DFT results

(100) Mo2N surface [Pmmn], slab thickness = 7.2 Å by DFT-r2SCAN → electronic density of states near the Fermi level (within about 0.2 eV) 0.617 states/eV per atom
Mg3Ir2Cu [Cmmm], (100) surface, 8.6 Å film by DFT-HSE06 → electronic density of states near the Fermi level (within about 0.2 eV) 0.286 states/eV per atom
(10-11) ZrCo6Si6 surface [P6/mmm], slab thickness = 11.0 Å by WC → electronic density of states near the Fermi level (within about 0.2 eV) 0.645 states/eV per atom
Mg2AuAg, (110) film, ≈9 Å thick, Ag → Cd substitution at the outermost Ag sites by DFT-r2SCAN (remark: doubtful) → electronic density of states near the Fermi level (within about 0.2 eV) 0.290 states/eV per atom
(10-10) InAl2C surface [P6_3/mmc], slab thickness = 8.1 Å by HISS → electronic density of states near the Fermi level (within about 0.2 eV) 0.068 states/eV per atom
TiAl2 [P63/mmc], (10-10) surface, 4.4 Å film by DFT-PBEsol → electronic density of states near the Fermi level (within about 0.2 eV) 1.008 states/eV per atom
Co2Ni3As2 [Ibam], (010) surface, 11.0 Å film by DFT-r2SCAN → electronic density of states near the Fermi level (within about 0.2 eV) 0.645 states/eV per atom, spin polarization around the Fermi energy -30.00 %, largest local spin magnetic moment μ_spin 1.785 μ_B
(110) Ti3Nb2Ru5 surface [P2/m], slab thickness = 11.2 Å by DFT-PBEsol → electronic density of states near the Fermi level (within about 0.2 eV) 0.686 states/eV per atom
(110) Sc2Au3Ag surface [P4mm], slab thickness = 9.9 Å by DFT-PBEsol → electronic density of states near the Fermi level (within about 0.2 eV) 0.556 states/eV per atom
KOsOCl4 [C2/m], sheet, 2 monolayers by r2SCAN+D3(BJ) → electronic density of states near the Fermi level (within about 0.2 eV) 0.580 states/eV per atom
(101) Ag3Te2 surface [P-42_1m], slab thickness = 8.3 Å by BEEF-vdW → electronic density of states near the Fermi level (within about 0.2 eV) 0.585 states/eV per atom
CaMgLa2 [P4mm], (110) surface, 7.8 Å film by DFT (LDA) (remark: doubtful) → electronic density of states near the Fermi level (within about 0.2 eV) 1.391 states/eV per atom
(001) Pt2Cu surface [I4/mmm], slab thickness = 11.2 Å by r2SCAN+SOC → electronic density of states near the Fermi level (within about 0.2 eV) 1.278 states/eV per atom
(101) MnAl surface [P4/mmm], slab thickness = 10.7 Å by DFT-HSE06 → electronic density of states near the Fermi level (within about 0.2 eV) 0.390 states/eV per atom, spin polarization around the Fermi energy -16.43 %, largest local spin magnetic moment μ_spin 3.888 μ_B
(100) MgMnSi surface [P4/nmm], slab thickness = 7.6 Å by DFT (LDA) → electronic density of states near the Fermi level (within about 0.2 eV) 0.617 states/eV per atom, spin polarization around the Fermi energy -7.90 %, largest local spin magnetic moment μ_spin 3.058 μ_B
(010) YIr2B2 surface [Fddd], slab thickness = 4.6 Å by r2SCAN+SOC → electronic density of states near the Fermi level (within about 0.2 eV) 0.609 states/eV per atom
Au2In2Bi [Cmc21], (100) surface, 8.6 Å film by PBEsol+D3(BJ) → electronic density of states near the Fermi level (within about 0.2 eV) 0.407 states/eV per atom
Mn3Fe2Co [Cmm2] by DFT-HSE06 (remark: doubtful: the run may have ended in a false, metastable or unconverged electronic or spin state) → electronic density of states near the Fermi level (within about 0.2 eV) 0.429 states/eV per atom, spin polarization around the Fermi energy -34.17 %, largest local spin magnetic moment μ_spin 3.579 μ_B
(11-20) Ru2CoNi surface [P-6m2], slab thickness = 3.9 Å by DFT-PBEsol → electronic density of states near the Fermi level (within about 0.2 eV) 1.506 states/eV per atom, spin polarization around the Fermi energy -9.76 %, largest local spin magnetic moment μ_spin 1.724 μ_B
TaPdTe5 [Cmcm], sheet, 2 layers by DFT (LDA) → electronic density of states near the Fermi level (within about 0.2 eV) 0.306 states/eV per atom
Heusler Co2MnGa [Fm-3m], (110) surface, 4.0 Å film by rSCAN → electronic density of states near the Fermi level (within about 0.2 eV) 0.892 states/eV per atom, spin polarization around the Fermi energy -53.36 %, largest local spin magnetic moment μ_spin 3.551 μ_B
(100) Ba2SnBi2 surface [P4/mbm], slab thickness = 21.0 Å by DFT-PBEsol (remark: doubtful) → electronic density of states near the Fermi level (within about 0.2 eV) 0.485 states/eV per atom
(010) BaMg5Pt2 surface [Immm], slab thickness = 4.1 Å by v2-sregTM (remark: doubtful) → electronic density of states near the Fermi level (within about 0.2 eV) 0.545 states/eV per atom
Fe5CoNi4, (110) film, about 8 Å thick ({310} on the underlying tetragonal axes), with Pd for the outermost Fe by DFT-r2SCAN → electronic density of states near the Fermi level (within about 0.2 eV) 0.676 states/eV per atom, spin polarization around the Fermi energy -55.65 %, largest local spin magnetic moment μ_spin 3.199 μ_B
(10-10) TiNb2Mo4Al surface [R-3m], slab thickness = 3.9 Å by DFT-PBEsol → electronic density of states near the Fermi level (within about 0.2 eV) 1.146 states/eV per atom
(010) MgAu3Zn4 surface [C2/m], slab thickness = 5.5 Å by DFT-HSE06 → electronic density of states near the Fermi level (within about 0.2 eV) 0.319 states/eV per atom
LaNiSb [P63/mmc] by WC → electronic density of states near the Fermi level (within about 0.2 eV) 0.532 states/eV per atom
(11-20) Hf2CSb surface [P6_3/mmc], slab thickness = 6.8 Å by DFT-r2SCAN → electronic density of states near the Fermi level (within about 0.2 eV) 0.439 states/eV per atom
MoPtPd, (110) film, ca. 11 Å thick, in the ordered crystal's own setting, outermost Pd sites occupied by Au by DFT-HSE06 → electronic density of states near the Fermi level (within about 0.2 eV) 0.468 states/eV per atom
Ca3Pd2Au [Cmmm], (010) surface, 22.2 Å film by DFT-HSE06 → electronic density of states near the Fermi level (within about 0.2 eV) 0.306 states/eV per atom
(10-10) Pd3Cu surface [P6_3/mmc], slab thickness = 9.3 Å by rMS-RPBEl (remark: doubtful) → electronic density of states near the Fermi level (within about 0.2 eV) 1.194 states/eV per atom
Ti3Rh [Cmcm], (001) surface, 13.1 Å film by DFT-HSE06 → electronic density of states near the Fermi level (within about 0.2 eV) 0.536 states/eV per atom